## trigonal CNTa2V2 [P3m1]
PET-OMAD-S (machine-learned potential) results
minimum optical phonon frequency ω_min at the Γ point (imaginary modes negative): 53.04 cm^-1

## trigonal C2Ta2WZr [P3m1]
PBEsol results
remark: without LO-TO splitting
highest-frequency Γ mode without LO–TO splitting: 660 cm^-1